| Compound | Method | Minimum Mo-Mo bond length between adsorbate and surface [Å] | d_min(Cl–Mo), adsorbate Cl to surface Mo [Å] | d_min(O–Mo), adsorbate O to surface Mo [Å] | Largest Mo-Cl bond length inside the adsorbate [Å] | Largest Mo-O bond length inside the adsorbate [Å] |
|---|---|---|---|---|---|---|
| MoO2Cl2(ads) on Mo(110) | rev-vdW-DF2 | 2.43 | 2.64 | 2.05 | 2.76 | 2.14 |